First-principles data

At the harmonic transition-state theory on rev-vdW-DF2 level, the elementary step AlCl$_2$* → AlCl* + Cl* on CoAl(110) (Al/Co termination, P precoverage 5.5 nm⁻²) (slab cell with a surface area of 0.91 nm²) (remark: this method missed its lab check on clean surfaces' barriers; the saddle has no imaginary mode on a rigid slab; the surface itself rearranges) shows a log10 of the backward rate constant in s⁻¹ (300 °C, per site at unit coverages) of 10.8.

According to LAK on r2SCAN geometries, a Zn atom (bonded to 5 O; 2.59 Å from the defect) at interstitial H (charge -1; as a hydroxyl; nearest metals Zn at 2.4 Å, Zn at 2.4 Å, Zn at 2.4 Å, Zn at 2.6 Å and Zn at 2.7 Å) in amorphous In-Zn-O with In:Zn = 1:5 (remark: such values missed their lab check; a learned potential made the glass; metals trap two of the electrons, and in HSE06 such forms are almost never as stable as charge +1; includes a lasting rearrangement of the glass) has a quadrupole coupling C_Q of ⁶⁷Zn of 18.2 MHz.

According to r2SCAN on r2SCAN+rVV10 geometries, intact adsorbed Hf(OtBu)4 on hydroxylated monoclinic HfO2(-111), with 2.3 terminal OH and 2.3 bridging OH per nm² (coverage 0.57 per nm²) has a shift of the vacuum level by the adsorbate (relative to the adsorbate-free surface) of -0.67 eV.

According to r2SCAN meta-GGA, a Be$_{Al}$-H$_{i}$ pair in zincblende aluminium arsenide (charge 0, C3v symmetry, local vibrational mode: the 2nd highest of 5, 2-fold degenerate) has an isotope shift of the harmonic wavenumber (D in place of the defect's H) of -3.8 cm-1 and a harmonic H/D wavenumber ratio (D in place of the defect's H) of 1.007.

At the HSE06 hybrid DFT level, the Hf$_{Ga}$ defect in zincblende gallium monophosphide (M$_{tot}$ = 0 μ_B at q = +1, M$_{tot}$ = 1 μ_B at q = 0) (remark: such energies were too low in their lab check) shows a vertical emission energy if radiative (electron capture at charge +1) of 0.62 eV, a vertical photoionization energy (electron release from charge 0) of 0.80 eV, a vertical emission energy if radiative (hole capture at charge 0) of 1.46 eV and a vertical photoionization energy (hole release from charge +1) of 1.64 eV.

At the HSE06//r2SCAN+rVV10 level, initially bare rutile SnO2(110), after replacing 7.0 O per nm² by S (1.29 nm² cell) (remark: sensitive to the slab's thickness) shows a highest occupied level of the slab's upper half (relative to vacuum) of -6.67 eV and a lowest unoccupied level of the slab's upper half (relative to vacuum) of -4.82 eV.

At the LAK on r2SCAN geometries level, an O atom (bonded to 1 In and 3 Zn; 3.12 Å from the defect) at an O vacancy (charge +2; the missing O was bonded to 3 In and 1 Zn; nearest metals In at 2.3 Å, In at 2.3 Å, In at 2.4 Å, Zn at 2.8 Å and Zn at 3.3 Å) in amorphous In-Ga-Zn oxide (In:Ga:Zn = 2:1:3) (remark: such values missed their lab check; a learned potential made the glass) shows a quadrupole coupling C_Q of ¹⁷O of -1.80 MHz.

At the r2SCAN meta-GGA level, an O atom (bonded to 1 In and 2 Ga; 3.56 Å from the defect) at an O vacancy holding one H (charge -1; as H on metal; the missing O was bonded to 1 In and 2 Ga; nearest metals Ga at 1.6 Å, In at 1.7 Å, Ga at 2.1 Å, Ga at 3.2 Å and Ga at 3.8 Å) in amorphous In-Ga-O with In:Ga = 1:2 (remark: such values missed their lab check; a learned potential made the glass; metals trap two of the electrons, and in HSE06 such forms are almost never as stable as charge +1) shows a quadrupole coupling C_Q of ¹⁷O of 5.05 MHz and a field-gradient asymmetry η of 0.35.

At the harmonic transition-state theory on r2SCAN+rVV10//rev-vdW-DF2 level, the reaction Ir(MeCp)(cod)* → Ir(cyclo[C(CH2)CHCHCHCH])(cod)* + H* on Ir(111) precovered with 5.0 O per nm² (1.61 nm² cell, cod: 1,5-cyclooctadiene) (remark: the same calculation in rev-vdW-DF2 missed its lab check on clean surfaces' barriers; may be too fast, as any rise to the separated fragments isn't counted) shows a log10 of the forward rate constant in s⁻¹ (200 °C) of 8.0, a log10 of the forward rate constant in s⁻¹ (300 °C) of 8.9 and a log10 of the forward rate constant in s⁻¹ (400 °C) of 9.5.

According to DFT (PBEsol), the band of the rock of CH3 bonded to C (mixed with the C-C stretch of CH2 bonded to C and Si; wag of CH2 bonded to C and Si; one mode per cell) at the reacting site after the step O-H* + Si(nPr)Cl3 → O-Si(nPr)Cl2* + HCl on α-cristobalite SiO2(101) with 4.9 single silanols per nm² (1.6 nm² cell) (remark: not checked against measurements; the product may have lower forms; rough, from few k-points) has an infrared intensity (per cell, summed over both in-plane directions) of 34 km/mol.

According to PBEsol + non-self-consistent spin-orbit coupling on rescaled r2SCAN geometries, an isolated 3.03 nm thick (0001) slab of hexagonal TaN (tantalum(III) nitride) (P$\bar{6}$m2) (21-layer slab, Ta-terminated on both sides) (remark: functionals differ widely on its moments) has a density of states at the Fermi level of 0.151 states/(eV atom).

At the harmonic transition-state theory on optB88-vdW//rev-vdW-DF2 level, the reaction Rh(Cp)* → Rh(cyclo[CCHCHCHCH])* + H* on Si-terminated MnP-type RhSi(011) (axes b < a < c) precovered with 15.2 Si per nm² (slab cell with a surface area of 1.58 nm²) (remark: the same calculation in rev-vdW-DF2 missed its lab check on clean surfaces' barriers; the surface itself rearranges; an adsorbed state may be short-lived) shows a log10 of the backward rate constant in s⁻¹ (300 °C, per site at unit coverages) of -3.5.

At the rev-vdW-DF2//r2SCAN+rVV10 level, the etch step (*O)2Si(OH)2 + H2O(g) + H2O(g) → (*O)Si(OH)3 + *OH + H2O(g) (H2O breaking the Si-O back bond, with a second H2O as the proton's relay; once the site has reacted with 1 H2O) on amorphous Si$_2$N$_2$O with surface concentrations [NH$_2$] = 1.7 nm⁻², [OH] = 3.4 nm⁻² and [NH] = 3.4 nm⁻² (reaction site: Si, initial bonds to O: 1.61, 1.62, 1.64 and 1.65 Å, bond broken: 1.65 Å, cell area: 1.18 nm²) (remark: r2SCAN+rVV10 missed its lab check on barriers; a higher saddle may lie on the way; its edge-sharing tetrahedra may be unusually reactive; one patch of a glass that a learned potential made; one site of one small amorphous model; the reference surface relaxed to a lower form; the surface is metastable, as it has a lower form) shows an activation barrier (from the adsorbed state) of 1.36 eV, a transition-state energy (relative to the separated reactants) of -0.03 eV and a reverse barrier (from the adsorbed products) of 1.15 eV.

At the r2SCAN meta-GGA level, one P atom captured by the Hf monovacancy in cubic HfN (hafnium(III) nitride) (Fm$\bar{3}$m) (remark: not checked against measurements; the small cell strains the interstitial, raising its energy) shows a log10 of the vacancies per host atom needed to trap half of the P (100 °C) of -33.3, a log10 of the vacancies per host atom needed to trap half of the P (400 °C) of -18.7 and a log10 of the vacancies per host atom needed to trap half of the P (800 °C) of -12.0.

At the LC-ωPBE-D3(BJ)/SMD//B3LYP-D4 level, the reaction in which the F⁻ anion, accompanied by the NH$_4$⁺ cation, splits the Si–C bond of Si(OH)F$_2$–CH$_3$ (a cluster model of a low-dielectric-constant organosilicate) in water (reactants plus 3 explicit H2O, preformed etchant complex conc. 1 M, associative mechanism) (remark: this method missed its lab check; the change with temperature is unreliable) shows a log10 of the Eyring rate per bond in s⁻¹ (80 °C, 1 mol/L of preassociated etchant) of -11.6.

According to optB88-vdW//rev-vdW-DF2, the reaction MoN(PF3)* → Mo(PF3)* + N* on Mo/N-terminated β-Mo2N(001) (remark: this method puts whole depositions too far uphill; a ligand is bound by another atom than usual) has a reaction energy (each species adsorbed separately) of 0.10 eV.

According to rev-vdW-DF2, lone cesium adatom on suspended monolayer 1H-TaS$_2$ with one oxygen dopant replacing an S atom of the upper face (adsorption from the upper side, relaxed) (remark: the same calculation in r2SCAN+rVV10 missed its lab check) has a height above the sheet's mid-plane of 3.86 Å.

According to LAK on r2SCAN geometries, β-Ga2O3 (C2/m) with Ce on 1.67% of the Ga sites (6.3×10²⁰ cm⁻³) (periodic array of neutral dopants, site beside 6 O, at the undoped r2SCAN lattice, no spin-orbit coupling) (remark: not checked against measurements; dopant states pin the Fermi level, so the carrier count is an estimate) has a shift of the valence band edge on doping (aligned at the host's cores) of -0.008 eV, a spectral weight kept by the valence band edge of 95 %, a share of the valence band edge on Ce of 0.2 %, a spin splitting of the valence band edge (minority minus majority) of 0.000 eV, a shift of the conduction band edge on doping (aligned at the host's cores) of 0.069 eV and a spectral weight kept by the conduction band edge of 96 %.

At the HSE06 on r2SCAN geometries level, an In atom (bonded to 4 O at 2.01 to 2.14 Å) in amorphous In-Ga-O with In:Ga = 1:5 (quenched sample no. 7, free of defects) (remark: such values missed their lab check, which had only other elements; a learned potential made the glass) shows a quadrupole coupling C_Q of ¹¹⁵In of -352 MHz.

At the RPBE on rescaled r2SCAN geometries level, interstitial S in MoN (Pnma) (most stable site, S taken from S2 gas) (remark: not checked against measurements; the defect's cell may have distorted, which slightly raises its energy; the small cell strains the interstitial, raising its energy) shows a solution energy (without zero-point energy) of 3.55 eV and a solution energy (with zero-point energy from r2SCAN) of 3.61 eV.

According to harmonic transition-state theory on rev-vdW-DF2, the reaction Cu(CH3C(CH2)CH3)* → Cu* + CH3C(CH2)CH3* on Al/Cu-terminated η2-CuAl(001) (axes b < c < a) (remark: this method missed its lab check on barriers) has a log10 of the forward rate constant in s⁻¹ (200 °C) of 2.8, a log10 of the forward rate constant in s⁻¹ (300 °C) of 4.6, a log10 of the forward rate constant in s⁻¹ (400 °C) of 5.9 and a log10 of the backward rate constant in s⁻¹ (300 °C, per site at unit coverages) of 4.8.

According to HSE06 on r2SCAN geometries, an In atom (bonded to 6 O at 2.10 to 2.60 Å) in amorphous In-Ga-O with In:Ga = 2:1 (quenched sample no. 3, free of defects) (remark: such values missed their lab check, which had only other elements; a learned potential made the glass) has a quadrupole coupling C_Q of ¹¹⁵In of 125 MHz.

At the LAK on r2SCAN geometries level, an O atom (neighbours Ga at 1.90 Å (which has 4 O), In at 2.28 Å (5 O), In at 2.34 Å (6 O), In at 2.35 Å (5 O); 2.48 Å from the defect) at an O vacancy (charge 0; the missing O was bonded to 4 In; nearest metals In at 1.7 Å, In at 2.1 Å, In at 2.1 Å, In at 2.3 Å and Ga at 3.3 Å) in amorphous oxide with a metal composition of In:Ga:Zn = 3:2:1 (remark: such values missed their lab check; a learned potential made the glass) shows a quadrupole coupling C_Q of ¹⁷O of -1.93 MHz and a field-gradient asymmetry η of 0.32.

According to PBE0-D3(BJ)//ωB97X-D3(BJ), gaseous Cu(MeCp)2⁺ (triplet, cation of: bis(methylcyclopentadienyl)copper) (remark: a ground state's spin is unsure) has an electronic energy of the singlet relative to the triplet of 0.10 eV.